DFT results

zinc sulfide (No. 216), Ag interstitial at the S-core 30° Shockley partial dislocation, Burgers vector 1/6⟨112⟩, line along ⟨110⟩, glide plane (111), core structure: glide set, unreconstructed, one defect per 15.2 Å of line | r2SCAN meta-GGA (remark: this method missed its lab check in Si; includes the potential of a charged line, which depends on the cell) | Eb to the dislocation (Eb > 0 attractive), EF − E_VBM = 0.99 eV: 2.16 eV | Eb to the dislocation (Eb > 0 attractive), EF − E_VBM = 2.47 eV: 2.16 eV
ZnO (P63mc), Al on Zn's site at the threading screw (c-type) dislocation, Burgers vector [0001], line along [0001], lowest core structure found, one defect per 10.4 Å of line | HSE06 on r2SCAN geometries (remark: the same calculation in r2SCAN missed its lab check in Si) | Eb to the dislocation (Eb > 0 attractive), EF − E_VBM = 0.39 eV: 0.30 eV | Eb to the dislocation (Eb > 0 attractive), EF − E_VBM = 2.42 eV: 0.30 eV
molybdenum (No. 229), Bi substituting for Mo at a ⟨100⟩ edge dislocation, ⟨100⟩(011) slip system, dislocation line along ⟨011⟩, one defect every 8.9 Å along the dislocation | r2SCAN on PBEsol geometries (remark: this method missed its lab check in other metals) | Eb to the dislocation, positive if attractive: 2.39 eV
gallium arsenide (No. 216), P_As at the As core of the 90° Shockley partial dislocation, Burgers vector 1/6⟨112⟩, line along ⟨110⟩, glide plane (111), core structure: glide set, with the double-period reconstruction, one defect per 16.0 Å of line | r2SCAN meta-GGA (remark: this method missed its lab check in Si) | segregation energy to the dislocation for charge state 0, sign chosen so that positive means attraction: 0.15 eV
gold (No. 225), nickel replacing gold at the 60-degree (1/2)⟨110⟩ dislocation, b = 1/2⟨110⟩, ξ ∥ ⟨110⟩, (111) glide plane, defect repeated periodically every 8.7 Å along the line | RPBE on PBEsol geometries (remark: the same calculation in r2SCAN missed its lab check in other metals) | Eb to the dislocation, positive if attractive: 0.10 eV
tantalum (No. 229), Zn substituting for Ta at a ⟨100⟩ edge dislocation, ⟨100⟩(011) slip system, dislocation line along ⟨011⟩, one defect every 9.3 Å along the dislocation | RPBE on PBEsol geometries (remark: the same calculation in r2SCAN missed its lab check) | Eb to the dislocation, positive if attractive: 1.29 eV
SiC (P63mc), Ge on Si's site at the Si core of the Frank partial of vacancy type, 4H polytype, Burgers vector 1/4[0001], line along ⟨11-20⟩, fault plane (0001), lowest core structure found, one defect per 12.3 Å of line | HSE06 on r2SCAN geometries (remark: the same calculation in r2SCAN missed its lab check in Si) | segregation energy to the dislocation for charge state 0, sign chosen so that positive means attraction: 0.41 eV
silicon (No. 227), substitutional Ni on the Si site at a perfect 60° dislocation, Burgers vector 1/2⟨110⟩, line along ⟨110⟩, glide plane (111), core structure: glide set, with a 5/7 ring and its core atoms paired along the line, one defect per 15.4 Å of line | r2SCAN meta-GGA (remark: this method missed its lab check) | Eb to the dislocation (Eb > 0 attractive), EF − E_VBM = 0.21 eV: 1.94 eV | Eb to the dislocation (Eb > 0 attractive), EF − E_VBM = 0.34 eV: 1.94 eV
C (Fd-3m), interstitial O at the 30° Shockley partial, Burgers vector 1/6⟨112⟩, line along ⟨110⟩, glide plane (111), core structure: glide set, with its core atoms paired along the line, one defect per 10.1 Å of line | dielectric-dependent r2SCAN hybrid on r2SCAN geometries (remark: the same calculation in r2SCAN missed its lab check in Si) | segregation energy to the dislocation for charge state 0, sign chosen so that positive means attraction: 5.06 eV
germanium (No. 227), Ge-site In impurity at the 90-degree Shockley partial dislocation, Burgers vector 1/6⟨112⟩, line along ⟨110⟩, glide plane (111), core structure: glide set, with the double-period reconstruction, one defect per 16.1 Å of line | HSE06 on r2SCAN geometries (remark: the same calculation in r2SCAN missed its lab check in Si; an electronic state is unsure) | Eb to the dislocation (Eb > 0 attractive), EF − E_VBM = 0.04 eV: 0.63 eV | Eb to the dislocation (Eb > 0 attractive), EF − E_VBM = 0.61 eV: 0.63 eV
gallium nitride (No. 186), O interstitial at a threading edge dislocation, Burgers vector 1/3⟨11-20⟩, line along [0001], glide plane (1-100), core structure: 8 ring, one defect per 10.4 Å of line | HSE06 on r2SCAN geometries (remark: the same calculation in r2SCAN missed its lab check in Si; the clean core has a lower form, which was corrected for; the core shifts or is rebuilt, so it depends on the defects' spacing) | segregation energy to the dislocation for charge state 0, sign chosen so that positive means attraction: 4.87 eV | segregation energy to the dislocation for charge state +2, sign chosen so that positive means attraction: 3.97 eV
gallium phosphide (No. 216), In_Ga at the P core of the 30° Shockley partial dislocation, Burgers vector 1/6⟨112⟩, line along ⟨110⟩, glide plane (111), core structure: glide set, with its core atoms paired along the line, one defect per 15.4 Å of line | dielectric-dependent r2SCAN hybrid on r2SCAN geometries (remark: the same calculation in r2SCAN missed its lab check in Si) | segregation energy to the dislocation for charge state 0, sign chosen so that positive means attraction: 0.27 eV
indium phosphide (No. 216), Cu_In at the In core of the 30° Shockley partial dislocation, Burgers vector 1/6⟨112⟩, line along ⟨110⟩, glide plane (111), core structure: glide set, with its core atoms paired along the line, one defect per 16.7 Å of line | HSE06 on r2SCAN geometries (remark: the same calculation in r2SCAN missed its lab check in Si) | dislocation binding energy (positive = attractive), EF at 65% of the gap above the VBM, charge 0 at the core and -2 in the bulk: 1.51 eV | segregation energy to the dislocation for charge state 0, sign chosen so that positive means attraction: 2.41 eV
tungsten (No. 229), In substituting for W at a ⟨100⟩ edge dislocation, ⟨100⟩(011) slip system, dislocation line along ⟨011⟩, one defect every 8.9 Å along the dislocation | DFT (PBEsol) (remark: the same calculation in r2SCAN missed its lab check) | Eb to the dislocation, positive if attractive: 1.70 eV
BP (F-43m), Ga on P's site at the B core of the 30° Shockley partial, Burgers vector 1/6⟨112⟩, line along ⟨110⟩, glide plane (111), core structure: glide set, with its core atoms paired along the line, one defect per 12.8 Å of line | r2SCAN meta-GGA (remark: this method missed its lab check in Si) | binding energy to the dislocation (positive = attractive) for a mid-gap Fermi level, charge state 0 at the core and -1 in the bulk: 0.88 eV | segregation energy to the dislocation for charge state +1, sign chosen so that positive means attraction: 1.24 eV | segregation energy to the dislocation for charge state 0, sign chosen so that positive means attraction: 1.19 eV | segregation energy to the dislocation for charge state -1, sign chosen so that positive means attraction: 0.57 eV
Pt (Fm-3m), Pt vacancy at the 1/2⟨110⟩ 60° dislocation, Burgers vector 1/2⟨110⟩, line along ⟨110⟩, glide plane (111), one defect per 8.3 Å of line | RPBE on PBEsol geometries (remark: the same calculation in r2SCAN missed its lab check in other metals) | Eb to the dislocation, positive if attractive: 0.08 eV